DFT results

Q: What does HSE06 on r2SCAN+rVV10 geometries give for Hf-for-Al substitution at the (21-30) 180° domain wall of wurtzite-structure AlN (an IDB* with a kink every 2½ cells, whose step moves those kinks, charge +1, one defect per 82 Å² of wall) (remark: not checked against measurements)?
A: The domain-wall motion barrier without the defect, for the same wall area is 1.011 eV.

Q: What does HSE06 on r2SCAN+rVV10 geometries give for Ge-for-Al substitution at the (21-30) 180° domain wall of wurtzite-structure AlN (an IDB* with a kink every 2½ cells, whose step moves those kinks, charge +1, one defect per 82 Å² of wall) (remark: not checked against measurements)?
A: The domain-wall motion barrier without the defect, for the same wall area is 1.011 eV.